InFeF6 [P-1], -1.5% uniaxial strain along [11-20], other dimensions held by HSE06 => highest zone-centre vibration of the computed cell 636.3 cm⁻¹, largest spin moment on one atom 4.288 μB
Ba2La4S5O3 [No. 8] by MACE-MPA-0+D3(BJ) (machine-learned potential) => highest zone-centre vibration of the computed cell 379.4 cm⁻¹
CdZnAl3InO8 [Cm] by HSE06 => highest zone-centre vibration of the computed cell 788.4 cm⁻¹, energy of mixing from CdZnIn4O8 and CdZnAl4O8 in the R3m structure 56.97 meV/atom
La4Ti4SiGeO18 [Cm] by r2SCAN => highest zone-centre vibration of the computed cell 1028 cm⁻¹